* tetragonal V$_2$Te in No. 139: PET-OMat-S (machine-learned potential) compression modulus 116 GPa
* orthorhombic Ir$_2$LaBaGe$_6$ in No. 38: r2SCAN compression modulus 101 GPa
* cubic Fe$_3$Mn in No. 221: HSE06 compression modulus 124 GPa
* monoclinic PtEu$_4$ in No. 10: PBEsol compression modulus 20 GPa
* NaAlPb2O6 in R3: MACE-MPA-0 (machine-learned potential) compression modulus 100 GPa
* monoclinic MgAg$_2$GeSe$_2$Te$_2$ in No. 5: PBEsol compression modulus 47 GPa
* trigonal MoZrSeTe$_3$ in No. 156: rVV10 compression modulus 37 GPa
* tetragonal V$_2$Si in No. 140: HSE06 compression modulus 208 GPa
* orthorhombic PdRbCsCl$_4$ in No. 47: LC-ωPBE compression modulus 11 GPa
* rhombohedral palladium dioxide in No. 166: rVV10 compression modulus 78 GPa
* monoclinic ordered RhAsSe$_{0.5}$S$_{0.5}$ in No. 4: PET-OMAD-S+D3(BJ) (machine-learned potential) compression modulus 155 GPa
* triclinic SnKSe$_2$S in No. 2: PBEsol compression modulus 18 GPa